Computed values

indium gallium tungsten oxide In$_3$Ga$_3$WO$_{12}$ (space group R3)
functional: DFT-LDA
hole effective mass m$_h$* harmonically averaged over directions: 4.243 m_e